DFT results

7 at.% F-doped silica glass (SiOF) modeled as Si36F8O68, reaction Si-F + HCl → Si-Cl + HF of one molecule with one Si-F bond, at one 1.58 Å bond picked as typical, with the attacked Si bonded to F at 1.58, O at 1.60, O at 1.60 and O at 1.62 Å, and the leaving F to 1 Si, with the molecule beside it, before it reacts; r2SCAN+rVV10 (remark: the glass is a bond-switching model); Bader charge of the attacked Si: 3.28 e; Bader charge of the leaving F: -0.84 e; Bader charge of the molecule's Cl: -0.32 e; Bader charge of the transferred H: 0.34 e
amorphous SiCN:H with a hydrogen content of 39 at.% (simulation cell Si36N22C28H54), reaction Si-H + H2O → Si-OH + H2 of one molecule with one Si-H bond, at one 1.49 Å bond picked as typical, with the attacked Si bonded to 1 H, 1 N and 2 C, and the leaving H to 1 Si, at the transition state; r2SCAN+rVV10 (remark: the glass is a bond-switching model); Bader charge of the attacked Si: 2.88 e; Bader charge of the leaving H: -0.49 e; Bader charge of the molecule's O: -1.29 e; Bader charge of the transferred H: 0.38 e
amorphous SiCN:H with a hydrogen content of 21 at.% (simulation cell Si46N32C26H28), reaction Si-C + HF → Si-F + H-C of one molecule with one Si-C bond, at one 1.91 Å bond picked as typical, with the attacked Si bonded to 2 N and 2 C, and the leaving C to 4 Si at angles of 98°, 118° and 137° to the bond, before the molecule comes; r2SCAN+rVV10 (remark: the glass is a bond-switching model); Bader charge of the attacked Si: 2.79 e; Bader charge of the leaving C: -2.70 e
amorphous SiBCN containing 8 atomic percent hydrogen (modeled as Si28B24N54C8H10), reaction Si-N + H2O → Si-OH + H-N of one molecule with one Si-N bond, at one 1.71 Å bond picked as typical, with the attacked Si bonded to 3 N and 1 C, and the leaving N to 1 H and 2 Si at angles of 114° and 128° to the bond, in the product; r2SCAN+rVV10 (remark: the glass is a bond-switching model; the attacked bond doesn't fully break); Bader charge of the attacked Si: 3.05 e; Bader charge of the leaving N: -1.70 e; Bader charge of the molecule's O: -1.40 e; Bader charge of the transferred H: 0.46 e
amorphous SiC:H with a hydrogen content of 42 at.% (simulation cell Si40C44H60), reaction Si-H + HCl → Si-Cl + H2 of one molecule with one Si-H bond, at one 1.48 Å bond picked as typical, with the attacked Si bonded to H at 1.48, C at 1.92, C at 1.93 and C at 2.03 Å, and the leaving H to 1 Si, in the product; r2SCAN+rVV10 (remark: the glass is a bond-switching model); Bader charge of the attacked Si: 2.61 e; Bader charge of the molecule's Cl: -0.77 e
amorphous SiO2, reaction Si-O + H2 → Si-H + H-O of one molecule with one Si-O bond, at one 1.62 Å bond picked as typical, with the attacked Si bonded to 4 O, and the leaving O to 2 Si at an angle of 139° to the bond, with the molecule beside it, before it reacts; r2SCAN+rVV10 (remark: a learned potential made the glass); Bader charge of the attacked Si: 3.26 e; Bader charge of the leaving O: -1.64 e; Bader charge of the molecule's attacking H: 0.02 e; Bader charge of the transferred H: -0.02 e
Si27C18O45H54 model of porous organosilicate glass (SiCOH) with two methyls for every three silicon atoms, reaction Si-O + HBr → Si-Br + H-O of one molecule with one Si-O bond, at one 1.63 Å bond picked for a low product, with the attacked Si bonded to 3 O and 1 C, and the leaving O to 2 Si at an angle of 151° to the bond, at the transition state; r2SCAN+rVV10 (remark: the glass is a bond-switching model); Bader charge of the attacked Si: 2.99 e; Bader charge of the leaving O: -1.51 e; Bader charge of the molecule's Br: -0.68 e; Bader charge of the transferred H: 0.64 e
amorphous organosilica (SiCOH) with a quarter of its siloxane linkages replaced by Si-CH2-Si (represented by Si32C16O48H32), reaction Si-C + H2 → Si-H + H-C of one molecule with one Si-C bond, at one 1.87 Å bond picked for a low product, with the attacked Si bonded to 2 O and 2 C, and the leaving C to 2 H and 2 Si at angles of 107°, 111° and 116° to the bond, in the product; r2SCAN+rVV10 (remark: the glass is a bond-switching model); Bader charge of the attacked Si: 3.01 e; Bader charge of the leaving C: -0.82 e; Bader charge of the molecule's attacking H: -0.68 e; Bader charge of the transferred H: 0.03 e
Si2N2O (amorphous), reaction Si-O + HBr → Si-Br + H-O of one molecule with one Si-O bond, at one 1.6 Å bond picked as typical, with the attacked Si bonded to 3 O and 1 N, and the leaving O to 2 Si at an angle of 145° to the bond, at the transition state; r2SCAN+rVV10 (remark: a learned potential made the glass; other bonds change too; the attacked bond doesn't fully break); Bader charge of the attacked Si: 3.21 e; Bader charge of the leaving O: -1.50 e; Bader charge of the molecule's Br: -0.69 e; Bader charge of the transferred H: 0.61 e
Si22C22O33H66 model of organosilicate glass (SiCOH) with a methyl-to-silicon ratio of 1, reaction Si-CH3 + HCl → Si-Cl + CH4 of one molecule with one Si-CH3 bond, at one 1.84 Å bond picked as typical, with the attacked Si bonded to 3 O and 1 C, and the leaving C to 3 H and 1 Si at angles of 109°, 112° and 112° to the bond, with the molecule beside it, before it reacts; r2SCAN+rVV10 (remark: the glass is a bond-switching model); Bader charge of the attacked Si: 3.15 e; Bader charge of the leaving C: -0.78 e; Bader charge of the molecule's Cl: -0.42 e; Bader charge of the transferred H: 0.39 e
MgSiO3 (amorphous), reaction Si-O + HF → Si-F + H-O of one molecule with one Si-O bond, at one 1.61 Å bond picked as typical, with the attacked Si bonded to 4 O, and the leaving O to 2 Si and 1 Mg at angles of 126° and 130° to the bond, with the molecule beside it, before it reacts; r2SCAN+rVV10 (remark: a learned potential made the glass; other bonds change too); Bader charge of the attacked Si: 3.25 e; Bader charge of the leaving O: -1.65 e; Bader charge of the molecule's F: -0.82 e; Bader charge of the transferred H: 0.68 e
amorphous SiO_x (x = 1.75) in a supercell of composition Si40O70, reaction Si-O + H2O → Si-OH + H-O of one molecule with one Si-O bond, at one 1.62 Å bond picked as typical, with the attacked Si bonded to 4 O, and the leaving O to 2 Si at an angle of 125° to the bond, in the product; r2SCAN+rVV10 (remark: the glass is a bond-switching model); Bader charge of the attacked Si: 3.25 e; Bader charge of the leaving O: -1.48 e; Bader charge of the molecule's O: -1.49 e; Bader charge of the transferred H: 0.68 e
hydrogenated amorphous silicon, with 10% H (modelled as H12Si108), reaction Si-Si + HF → Si-F + H-Si of one molecule with one Si-Si bond, at one 2.45 Å bond picked for a low transition state, with the attacked Si bonded to 4 Si, and the leaving Si to 4 Si at angles of 102°, 114° and 118° to the bond, at the transition state; r2SCAN+rVV10 (remark: a learned potential made the glass; other bonds change too; the highest of 4 saddles; a higher saddle may lie on the way); Bader charge of the attacked Si: 0.04 e; Bader charge of the leaving Si: 0.08 e; Bader charge of the molecule's F: -0.78 e; Bader charge of the transferred H: -0.13 e
amorphous SiO2 network averaging 1/6 OH group per Si atom (model stoichiometry Si36O75H6), reaction Si-OH + HCl → Si-Cl + H2O of one molecule with one Si-OH bond, at one 1.62 Å bond picked as typical, with the attacked Si bonded to 4 O, and the leaving O to 1 H and 1 Si at an angle of 115° to the bond, in the product; r2SCAN+rVV10 (remark: the glass is a bond-switching model); Bader charge of the attacked Si: 3.21 e; Bader charge of the molecule's Cl: -0.75 e
Si44N62H26 model of a-SiN:H with 20% hydrogen content, reaction Si-N + H2O → Si-OH + H-N of one molecule with one Si-N bond, at one 1.74 Å bond picked for a low transition state, with the attacked Si bonded to 4 N, and the leaving N to 1 H and 2 Si at angles of 115° and 124° to the bond, at the transition state; r2SCAN+rVV10 (remark: the glass is a bond-switching model; the attacked bond doesn't fully break); Bader charge of the attacked Si: 3.11 e; Bader charge of the leaving N: -1.90 e; Bader charge of the molecule's O: -1.40 e; Bader charge of the transferred H: 0.63 e
phosphosilicate glass (P/Si molar ratio 0.125, simulated as Si32P4O74), reaction Si-O + HCl → Si-Cl + H-O of one molecule with one Si-O bond, at one 1.63 Å bond picked as typical, with the attacked Si bonded to 4 O, and the leaving O to 2 Si at an angle of 156° to the bond, with the molecule beside it, before it reacts; r2SCAN+rVV10 (remark: the glass is a bond-switching model); Bader charge of the attacked Si: 3.27 e; Bader charge of the leaving O: -1.64 e; Bader charge of the molecule's Cl: -0.35 e; Bader charge of the transferred H: 0.34 e